alpha-Al2O3, chlorine replacing oxygen next to lanthanum replacing aluminum, charge 0, spin 1/2, about C1 symmetry, nucleus: Cl with 3 Al at 2.13 to 2.25 Å and 1 La at 2.61 Å, part of the defect, 2.61 Å from the atom with the most spin | PBEsol on HSE06 geometries (remark: this charge is never the stable one; the isotropic part lacks core polarization; in a test radical the isotropic part was over 25% off the all-electron value) | ³⁵Cl isotropic hyperfine coupling constant 11.2 MHz | anisotropic ³⁵Cl hyperfine parameter b (A∥ = a + 2b) -0.40 MHz